Simulation summary

clean GaN(10-10) slab, C atom (bonded to 3 H and C; C-C 1.53 Å; one of 3 alike) of intact adsorbed SiH3(NiPr2), coverage 1.01 per nm² / PBEsol ΔSCF on r2SCAN+rVV10 geometries (remark: not checked against measurements; at best metastable, as a reacted form is lower) / C 1s XPS chemical shift referenced to the C atom bonded to C and 3 H in the free SiH3(NiPr2) molecule: 0.15 eV
uncovered (110) face of tungsten, C atom (bonded to O and Ru, and to 3 W of the surface; one of 2 alike) of intact adsorbed tricarbonyl(1,3-cyclohexadiene)ruthenium, coverage 0.88 per nm² / r2SCAN ΔSCF on r2SCAN+rVV10 geometries (remark: not checked against measurements; partly dissociated, with a bond stretched by over 18%) / core-level C 1s binding-energy shift (relative to C bonded to O and Ru in gaseous Ru(chd)(CO)3, after adding the adsorbate-free surface's work function): -3.48 eV / initial-state part of the C 1s shift (relative to C bonded to O and Ru in gaseous Ru(chd)(CO)3, after adding the adsorbate-free surface's work function): -0.08 eV / final-state (screening) part of the C 1s shift (relative to C bonded to O and Ru in gaseous Ru(chd)(CO)3, after adding the adsorbate-free surface's work function): -3.40 eV
amorphous SiO2 with 2.1 OSiMe3 and 2.1 OH per nm², C atom (in C4H8O; bonded to H, O and C, and to C of the surface) of reacted butanal (turned into C5H11O (with CH3 from the slab, on Si)), coverage 0.69 per nm² / r2SCAN ΔSCF on r2SCAN+rVV10 geometries (remark: not checked against measurements; one small patch, and a learned potential made the glass; the surface is metastable, as it has a lower form; other products may be lower) / core-level C 1s binding-energy shift (relative to C bonded to H, O and C in gaseous butanal): -2.45 eV / initial-state part of the C 1s shift (relative to C bonded to H, O and C in gaseous butanal): -1.08 eV / final-state (screening) part of the C 1s shift (relative to C bonded to H, O and C in gaseous butanal): -1.37 eV
hydroxylated alpha-phase Al2O3 (0001) with 15.3 × 10¹⁴ bridging OH groups per cm², C atom (in a molecule with no bond to the surface; bonded to 3 H and Hf) of intact adsorbed Hf(MeCp)2Me(OMe), coverage 0.73 per nm² / PBEsol ΔSCF on r2SCAN+rVV10 geometries (remark: not checked against measurements) / core-level C 1s binding-energy shift (relative to C bonded to 3 H and Hf in gaseous Hf(MeCp)2Me(OMe)): -0.58 eV
bare Ir(111), C atom (in C4H12N2Si; bonded to 3 H and N; one of 4 alike) of reacted SiH2(NMe2)2 (split into C4H12N2Si (on Ir) and 2 × H (on Ir)), coverage 0.98 per nm² / r2SCAN ΔSCF on r2SCAN+rVV10 geometries (remark: not checked against measurements; other products may be lower; the hole is probably overscreened in this small cell; a charge-transfer final state, so the main line may lie higher) / core-level C 1s binding-energy shift (relative to C bonded to 3 H and N in gaseous SiH2(NMe2)2, after adding the adsorbate-free surface's work function): 0.01 eV / final-state (screening) part of the C 1s shift (relative to C bonded to 3 H and N in gaseous SiH2(NMe2)2, after adding the adsorbate-free surface's work function): -1.61 eV
am-InGaZnO4 with a surface OH concentration of 6.9 per nm², C atom (in C4H13HfN2O; bonded to 3 H and N; one of 4 alike) of the adsorbed product of the step O-Hf(NMe2)3* + H2O → O-Hf(NMe2)2(OH)* + HNMe2 (earlier: Hf(NMe2)4 binds at O-H and loses NMe2 as HNMe2), coverage 0.86 per nm² / HSE06 ΔSCF on r2SCAN+rVV10 geometries (remark: not checked against measurements; one small patch, and a learned potential made the glass; the surface is metastable, as it has a lower form; the product may have lower forms) / C 1s binding-energy shift relative to gas-phase Hf(NMe2)4 (C bonded to 3 H and N), averaged over 8 atoms of this kind: -0.30 eV
bare Rh(111), C atom (in C4H9S; bonded to 2 H and 2 C; one of 2 alike) of reacted BuSH (split into C4H9S (on Rh) and H (on Rh)), coverage 1.01 per nm² / PBEsol ΔSCF on r2SCAN+rVV10 geometries (remark: not checked against measurements; other products may be lower) / core-level C 1s binding-energy shift (relative to C bonded to 2 H and 2 C in gaseous BuSH, the lower in binding energy of 2 such, after adding the adsorbate-free surface's work function): -1.11 eV
clean β-Ga2O3(010) surface, C atom (bonded to 2 O and C, and to O of the surface) of intact adsorbed acetic acid, coverage 0.73 per nm² / r2SCAN ΔSCF on r2SCAN+rVV10 geometries (remark: not checked against measurements; the surface is metastable, as it has a lower form; at best metastable, as a reacted form is lower; a bond of the surface opens) / C 1s XPS chemical shift referenced to the C atom bonded to C and 2 O in the free AcOH molecule: -0.53 eV / ΔBE_initial-state(C 1s) vs. C bonded to 2 O and C in AcOH(g): 1.53 eV / final-state contribution to the C 1s core-level shift relative to C bonded to 2 O and C in gas-phase AcOH: -2.06 eV
uncovered (111) face of CoSi2 with a terminal silicon–cobalt–silicon trilayer, C atom (in a molecule with no bond to the surface; bonded to 2 H, C and Ga; one of 3 alike) of intact adsorbed GaEt3, coverage 0.91 per nm² / r2SCAN ΔSCF on r2SCAN+rVV10 geometries (remark: not checked against measurements; at best metastable, as a reacted form is lower; a charge-transfer final state, so the main line may lie higher) / core-level C 1s binding-energy shift (relative to C bonded to 2 H, C and Ga in gaseous GaEt3, after adding the adsorbate-free surface's work function): -2.01 eV / final-state (screening) part of the C 1s shift (relative to C bonded to 2 H, C and Ga in gaseous GaEt3, after adding the adsorbate-free surface's work function): -2.21 eV
SiO2 on 4H-SiC(1-100), C atom (bonded to 1 C at 1.66 Å and 3 Si at 1.88 to 1.94 Å; bonded to the added C; 1.3 Å into the 4H-SiC from the interface) at C on Si's site (charge 0; 2.0 Å into the 4H-SiC from the interface) in a stack / HSE06 ΔSCF (remark: atoms' shifts narrowly missed their lab check; one small model of the interface) / C 1s binding energy shift with respect to the average in the interior of defect-free 4H-SiC: 0.73 eV
bare, unpassivated NiSi(010) (space group No. 62, Pnma setting, b shortest), C atom (bonded to H and 2 C, and to Si of the surface) of intact adsorbed pyrrole, coverage 0.89 per nm² / PBEsol ΔSCF on r2SCAN+rVV10 geometries (remark: not checked against measurements; the thin slab distorts; the surface is metastable, as it has a lower form) / core-level C 1s binding-energy shift (relative to C bonded to H and 2 C in gaseous pyrrole, after adding the adsorbate-free surface's work function): -0.60 eV
am-HfO2 with a surface OH concentration of 6.7 per nm², C atom (bonded to 3 H and N; one of 8 alike) of intact adsorbed Hf(NMe2)4, coverage 0.84 per nm² / PBEsol ΔSCF on r2SCAN+rVV10 geometries (remark: not checked against measurements; one small patch, and a learned potential made the glass; at best metastable, as a reacted form is lower; a bond of the surface opens) / C 1s binding-energy shift relative to gas-phase Hf(NMe2)4 (C bonded to 3 H and N), averaged over 8 atoms of this kind: -0.64 eV
4H-SiC, (Ga_Si + C_Si) complex, 4H polytype, charge -1, on the Si site with 4 C at 1.89 to 1.90 Å and the Si site with 4 C at 1.88 to 1.89 Å, atom: C with 3 Si at 1.83 to 1.84 Å and 1 Ga at 1.98 Å, 2.0 Å from the defect / PBEsol ΔSCF on r2SCAN geometries (remark: such values missed their lab check) / C 1s binding energy shift with respect to the corresponding site in the pristine bulk: -0.99 eV / C 1s XPS chemical shift vs. the mean of all carbon sites in the defect-free crystal: -0.96 eV
uncovered (110) face of molybdenum, C atom (in C5H5; bonded to H and 2 C, and to 2 Mo of the surface; one of 4 alike) of the adsorbed product of the step CoCp2 → Co(C5H5)* + C5H5*, coverage 0.89 per nm² / r2SCAN ΔSCF on r2SCAN+rVV10 geometries (remark: not checked against measurements; the product may have lower forms) / XPS chemical shift of C 1s vs. C bonded to 4 H in CH4(g) (adsorbate-free surface work function added): -1.94 eV / initial-state C 1s binding energy shift (vs. C bound to 4 H in gaseous CH4, work function of the adsorbate-free surface added): 2.30 eV / final-state (FS) term of the C 1s CLS (ref. C bound to 4 H in CH4 gas, adsorbate-free surface WF added): -4.24 eV
amorphous Si3N4 bearing 4.3 NH2 groups and 4.3 NH groups per square nanometer, C atom (in a molecule with no bond to the surface; bonded to 3 F and C; one of 2 alike) of intact adsorbed hexafluoroacetylacetone (enol), coverage 0.86 per nm² / PBEsol ΔSCF on r2SCAN+rVV10 geometries (remark: not checked against measurements; one small patch, and a learned potential made the glass; the surface is metastable, as it has a lower form; at best metastable, as a reacted form is lower; less sure, as electrons probably drifted into a level that the hole pulls down) / carbon 1s core-level shift relative to C bonded to 3 F and C in hexafluoroacetylacetone vapour, averaged over 2 such atoms: -2.09 eV
fluorine-passivated Si(100)-2×1 surface with a single F on every dimer atom, C atom (bonded to 3 H and N; C-N 1.47 Å; one of 2 alike) of intact adsorbed Sn(NMe2)4, coverage 0.85 per nm² / PBEsol ΔSCF on r2SCAN+rVV10 geometries (remark: not checked against measurements; at best metastable, as a reacted form is lower) / C 1s binding energy shift with respect to C bound to 3 H and one N in gas-phase TDMASn: 0.62 eV
hydroxylated rutile SnO2(110), 4.7 OH_t and 4.7 OH_b per nm², C atom (in C2H5Zn; bonded to 2 H, C and Zn) of the adsorbed product of the step O-H* + ZnEt2 → O-ZnEt* + C2H6, coverage 0.78 per nm² / PBEsol ΔSCF on r2SCAN+rVV10 geometries (remark: not checked against measurements; the product may have lower forms) / core-level binding-energy shift of C 1s with respect to C bonded to 2 H, C and Zn in ZnEt2 vapor: -0.67 eV
uncovered (111) face of copper, C atom (bonded to 2 H and 2 C; one of 2 alike) of intact adsorbed BuNH2, coverage 1.14 per nm² / r2SCAN ΔSCF on r2SCAN+rVV10 geometries (remark: not checked against measurements; the hole is probably overscreened in this small cell) / core-level C 1s binding-energy shift (relative to C bonded to 2 H and 2 C in gaseous BuNH2, a mean over 2 such atoms, after adding the adsorbate-free surface's work function): -0.53 eV / final-state (screening) part of the C 1s shift (relative to C bonded to 2 H and 2 C in gaseous BuNH2, a mean over 2 such atoms, after adding the adsorbate-free surface's work function): -1.73 eV
fluorinated wurtzite ZnO(10-10), with 11.9 F per nm², C atom (bonded to 2 H, O and C) of intact adsorbed EtOH, coverage 0.75 per nm² / PBEsol ΔSCF on r2SCAN+rVV10 geometries (remark: not checked against measurements; the surface is metastable, as it has a lower form) / C 1s XPS binding-energy shift from gaseous ethanol C bonded to 2 H, O and C: -0.05 eV
bare AlN(10-10), C atom (in C6H14N; bonded to 3 H and C; C-C 1.54 Å; one of 2 alike) of the adsorbed product of the step SiH3(NiPr2) → SiH3* + NiPr2*, coverage 1.08 per nm² / PBEsol ΔSCF on r2SCAN+rVV10 geometries (remark: not checked against measurements; the product may have lower forms) / C 1s XPS chemical shift referenced to the C atom bonded to C and 3 H in the free SiH3(NiPr2) molecule: -0.49 eV
uncovered (110) face of tantalum, C atom (in C2H5Zn; bonded to 2 H, C and Zn) of reacted ZnEt2 (split into C2H5Zn (on Ta) and C2H5 (on Ta)), coverage 0.81 per nm² / RPBE ΔSCF on r2SCAN+rVV10 geometries (remark: not checked against measurements; other products may be lower; a charge-transfer final state, so the main line may lie higher) / core-level C 1s binding-energy shift (relative to C bonded to 2 H, C and Zn in gaseous ZnEt2, after adding the adsorbate-free surface's work function): -1.56 eV
bare Ge(100), with buckled dimers (p(2×2)), C atom (bonded to 3 H and S) of intact adsorbed MeSH, coverage 0.78 per nm² / r2SCAN ΔSCF on r2SCAN+rVV10 geometries (remark: not checked against measurements; less sure, as electrons probably drifted into a level that the hole pulls down) / core-level C 1s binding-energy shift (relative to C bonded to 3 H and S in gaseous MeSH): -1.07 eV / final-state (screening) part of the C 1s shift (relative to C bonded to 3 H and S in gaseous MeSH): -2.35 eV
uncovered, distorted (100) face of TaN in its cubic phase, C atom (bonded to 3 H and Al, and to Ta of the surface) of intact adsorbed AlMe2(OiPr), coverage 0.65 per nm² / r2SCAN ΔSCF on r2SCAN+rVV10 geometries (remark: not checked against measurements; the thin slab distorts; the surface is metastable, as it has a lower form; the slab is probably too thin, so it may be 0.4 eV off) / core-level C 1s binding-energy shift (relative to C bonded to 3 H and Al in gaseous AlMe2(OiPr), 1.95 Å from its heavy neighbour, after adding the adsorbate-free surface's work function): -1.68 eV / initial-state part of the C 1s shift (relative to C bonded to 3 H and Al in gaseous AlMe2(OiPr), 1.95 Å from its heavy neighbour, after adding the adsorbate-free surface's work function): 0.61 eV / final-state (screening) part of the C 1s shift (relative to C bonded to 3 H and Al in gaseous AlMe2(OiPr), 1.95 Å from its heavy neighbour, after adding the adsorbate-free surface's work function): -2.29 eV
(2×2)-O/Ru(0001) (0.25 ML, hcp hollow), C atom (bonded to N and 3 C; one of 2 alike) of intact adsorbed SiH2(NHtBu)2, coverage 0.57 per nm² / r2SCAN ΔSCF on r2SCAN+rVV10 geometries (remark: not checked against measurements; at best metastable, as a reacted form is lower) / core-level C 1s binding-energy shift (relative to C bonded to N and 3 C in gaseous SiH2(NHtBu)2, after adding the adsorbate-free surface's work function): -0.43 eV / initial-state part of the C 1s shift (relative to C bonded to N and 3 C in gaseous SiH2(NHtBu)2, after adding the adsorbate-free surface's work function): 1.07 eV / final-state (screening) part of the C 1s shift (relative to C bonded to N and 3 C in gaseous SiH2(NHtBu)2, after adding the adsorbate-free surface's work function): -1.50 eV
bare Cu2O(111), C atom (in C4H10Al; bonded to 3 H and C, and to Cu of the surface; one of 2 alike) of reacted AlEt3 (split into C4H10Al (on Cu and O) and C2H5O (with O from the slab, with no bond to the surface)), coverage 0.81 per nm² / PBEsol ΔSCF on r2SCAN+rVV10 geometries (remark: not checked against measurements; another termination may be more stable; the surface is metastable, as it has a lower form; other products may be lower) / ΔBE(C 1s) vs. C bonded to 3 H and C in AlEt3(g): -0.12 eV
H-terminated Si0.5Ge0.5(100)-(2×1) (one H per dimer atom), C atom (in C2H2; bonded to H and C, and to Si of the surface) of reacted C2H2 (inserted into a surface Ge-Si bond), coverage 0.82 per nm² / r2SCAN ΔSCF on r2SCAN+rVV10 geometries (remark: not checked against measurements; one random arrangement of the alloy; other products may be lower; less sure, as electrons probably drifted into a level that the hole pulls down) / C 1s core-level shift with respect to C bound to H and another C in gaseous C2H2: -2.97 eV / final-state (screening) part of the C 1s shift relative to C bonded to H and C in gaseous C2H2: -3.31 eV
bare MgO(100), C atom (bonded to 3 H and Al; one of 2 alike) of intact adsorbed AlMe2(OiPr), coverage 0.71 per nm² / HSE06 ΔSCF on r2SCAN+rVV10 geometries (remark: not checked against measurements) / C 1s BE shift from the gas-phase DMAI value for C with bonds to 3 H and Al: -1.66 eV
fully NH-covered TiN(111), with NH on the N sites that continue the bulk lattice, C atom (bonded to O and 2 C, and to Ti of the surface) of intact adsorbed hexafluoroacetylacetone (enol), coverage 1.08 per nm² / PBEsol ΔSCF on r2SCAN+rVV10 geometries (remark: not checked against measurements; an idealized termination; a bond of the surface opens) / core-level C 1s binding-energy shift (relative to C bonded to O and 2 C in gaseous Hhfac, 1.31, 1.36 and 1.52 Å from its heavy neighbours, after adding the adsorbate-free surface's work function): -6.03 eV
zinc-blende InP, (O_P + C_P) complex, charge 0, atom: C with 4 In at 2.18 to 2.26 Å, part of the defect / r2SCAN ΔSCF (remark: such values missed their lab check; one k-point can split like atoms by about 0.3 eV) / C 1s BE shift referenced to the carbon-on-phosphorus defect with charge -1: 0.39 eV / C 1s BE shift due to initial-state effects, relative to the C-on-P defect at q = -1: 0.39 eV / C 1s XPS shift due to final-state effects (referenced to carbon substituting for phosphorus in the -1 charge state): 0.00 eV
clean In2O3(111) (bixbyite, space group Ia-3), C atom (bonded to H and 2 O, and to O of the surface) of intact adsorbed HCOOH, coverage 0.56 per nm² / r2SCAN ΔSCF on r2SCAN+rVV10 geometries (remark: not checked against measurements; at best metastable, as a reacted form is lower; a bond of the surface opens) / C 1s core-level shift relative to C bonded to H and 2 O in gas-phase HCOOH: -2.44 eV / initial-state contribution to the C 1s XPS shift relative to C bonded to H and 2 O in the isolated HCOOH molecule: -0.20 eV / carbon 1s shift, final-state (screening) part, relative to C bonded to H and 2 O in gaseous HCOOH: -2.24 eV
clean NiAl(110) slab, C atom (bonded to H, 2 C and Hf; one of 5 alike) of intact adsorbed HfCp(NMe2)3, coverage 1.08 per nm² / RPBE ΔSCF on r2SCAN+rVV10 geometries (remark: not checked against measurements; the hole is probably overscreened in this small cell; a charge-transfer final state, so the main line may lie higher) / core-level C 1s binding-energy shift (relative to C bonded to H, 2 C and Hf in gaseous HfCp(NMe2)3, after adding the adsorbate-free surface's work function): 0.19 eV
bare Al(111), C atom (bonded to H and 2 C, and to Al of the surface) of intact adsorbed CoCp(CO)2, coverage 0.91 per nm² / r2SCAN ΔSCF on r2SCAN+rVV10 geometries (remark: not checked against measurements; partly dissociated, with a bond stretched by over 18%) / core-level C 1s binding-energy shift (relative to C bonded to H, 2 C and Co in gaseous CoCp(CO)2, after adding the adsorbate-free surface's work function): -3.18 eV / initial-state part of the C 1s shift (relative to C bonded to H, 2 C and Co in gaseous CoCp(CO)2, after adding the adsorbate-free surface's work function): -0.95 eV / final-state (screening) part of the C 1s shift (relative to C bonded to H, 2 C and Co in gaseous CoCp(CO)2, after adding the adsorbate-free surface's work function): -2.23 eV